DFT results

With vdW-DF, we obtain for TaNbO5 (space group C2/m) (at 3 GPa) a theoretical lowest direct band-gap energy E_dir of 1.869 eV.
With MS2, we obtain for Hf2P3I3 (space group Pm) (remark: doubtful: it includes the strain energy of another functional's geometry) a heat of formation of -0.44 eV per atom.
Calculations on Cr3TaCN3 (space group P3m1) (-0.8% uniaxial strain along [0001]) with PBEsol yield a lowest zone-centre optic mode frequency (negative when imaginary) of 150.3 cm^-1.
With PBEsol, we obtain for brownmillerite In2Sr2O5 a theoretical band-gap energy of 0.97 eV.